Calculated properties

amorphous indium gallium zinc oxide with an atomic ratio of In:Ga:Zn = 1:3:2, nearest metal to an H on metal at an O vacancy holding two H (charge +2) by HSE06 ΔSCF on r2SCAN geometries (remark: not checked against measurements; a learned potential made the glass; some sites include a lasting rearrangement of the glass) => 1-sigma scatter of the Ga 2p core-electron binding energy shift (ΔCEBE) across 6 sites where the atom concerned is gallium 0.48 eV
amorphous indium gallium zinc oxide with an atomic ratio of In:Ga:Zn = 1:3:6, nearest metal to an H on metal at interstitial H (charge -1) by LAK ΔSCF on r2SCAN geometries (remark: not checked against measurements; a learned potential made the glass; some sites include a lasting rearrangement of the glass; most sites probably have a lower form) => 1-sigma scatter of the Ga 2p core-electron binding energy shift (ΔCEBE) across 7 sites where the atom concerned is gallium 0.24 eV, 1-sigma scatter of the Zn 2p core-electron binding energy shift (ΔCEBE) across 9 sites where the atom concerned is zinc 0.30 eV
amorphous InGaZnO4 quenched at 270 K/ps, nearest metal to an H on metal at an O vacancy holding one H (charge -1; with two electrons trapped on metals) by HSE06 ΔSCF on r2SCAN geometries (remark: not checked against measurements; a learned potential made the glass; most sites may ionize in a larger cell; some sites aren't minima in HSE06; some sites include a lasting rearrangement of the glass; most sites are probably less stable than at charge +1) => 1-sigma scatter of the Ga 2p core-electron binding energy shift (ΔCEBE) across 13 sites where the atom concerned is gallium 0.24 eV
amorphous Ga-Zn-O with Ga:Zn = 5:1, nearest metal to an H on metal at interstitial H (charge -1) by r2SCAN ΔSCF (remark: not checked against measurements; a learned potential made the glass; some sites include a lasting rearrangement of the glass; most sites probably have a lower form) => 1-sigma scatter of the Ga 2p core-electron binding energy shift (ΔCEBE) across 7 sites where the atom concerned is gallium 0.27 eV
amorphous indium gallium zinc oxide with an atomic ratio of In:Ga:Zn = 2:3:1, metal atom (of those within 4 Å) whose 1s level changes most at an O vacancy (charge +2) by LAK ΔSCF on r2SCAN geometries (remark: not checked against measurements; a learned potential made the glass; some sites include a lasting rearrangement of the glass) => 1-sigma scatter of the Ga 2p core-electron binding energy shift (ΔCEBE) across 6 sites where the atom concerned is gallium 0.36 eV
amorphous In-Ga oxide (In:Ga = 1:1), metal atom (of those within 4 Å) whose 1s level changes most at an O vacancy (charge +2) by r2SCAN ΔSCF (remark: not checked against measurements; a learned potential made the glass; some sites include a lasting rearrangement of the glass) => 1-sigma scatter of the Ga 2p core-electron binding energy shift (ΔCEBE) across 6 sites where the atom concerned is gallium 0.49 eV, 1-sigma scatter of the In 3d core-electron binding energy shift (ΔCEBE) across 10 sites where the atom concerned is indium 0.52 eV
amorphous indium gallium zinc oxide with an atomic ratio of In:Ga:Zn = 4:2:3, metal with a share of the trapped electrons at interstitial H (charge -1; with two electrons trapped on metals) by r2SCAN ΔSCF (remark: not checked against measurements; a learned potential made the glass; some sites include a lasting rearrangement of the glass; most sites are probably less stable than at charge +1) => 1-sigma scatter of the Ga 2p core-electron binding energy shift (ΔCEBE) across 4 sites where the atom concerned is gallium 0.19 eV
amorphous In-Ga oxide (In:Ga = 3:1), metal with a share of the trapped electrons at interstitial H (charge -1; with two electrons trapped on metals) by HSE06 ΔSCF on r2SCAN geometries (remark: not checked against measurements; a learned potential made the glass; some sites may ionize in a larger cell; some sites include a lasting rearrangement of the glass; most sites are probably less stable than at charge +1) => 1-sigma scatter of the Ga 2p core-electron binding energy shift (ΔCEBE) across 4 sites where the atom concerned is gallium 0.28 eV
amorphous Ga-Zn-O with Ga:Zn = 1:1, metal with a share of the trapped electrons at interstitial H (charge -1; with two electrons trapped on metals) by HSE06 ΔSCF on r2SCAN geometries (remark: not checked against measurements; a learned potential made the glass; some sites may ionize in a larger cell; most sites include a lasting rearrangement of the glass; most sites are probably less stable than at charge +1) => 1-sigma scatter of the Ga 2p core-electron binding energy shift (ΔCEBE) across 6 sites where the atom concerned is gallium 0.34 eV, 1-sigma scatter of the Zn 2p core-electron binding energy shift (ΔCEBE) across 10 sites where the atom concerned is zinc 0.45 eV
amorphous indium gallium zinc oxide with an atomic ratio of In:Ga:Zn = 1:1:2, nearest metal to an H on metal at an O vacancy holding one H (charge -1; with two electrons trapped on metals) by r2SCAN ΔSCF (remark: not checked against measurements; a learned potential made the glass; most sites may ionize in a larger cell; some sites include a lasting rearrangement of the glass; most sites are probably less stable than at charge +1) => 1-sigma scatter of the Ga 2p core-electron binding energy shift (ΔCEBE) across 5 sites where the atom concerned is gallium 0.25 eV
amorphous Ga-Zn oxide (Ga:Zn = 2:1), nearest metal to an H on metal at an O vacancy holding one H (charge +1) by HSE06 ΔSCF on r2SCAN geometries (remark: not checked against measurements; a learned potential made the glass; some sites include a lasting rearrangement of the glass) => 1-sigma scatter of the Ga 2p core-electron binding energy shift (ΔCEBE) across 6 sites where the atom concerned is gallium 0.52 eV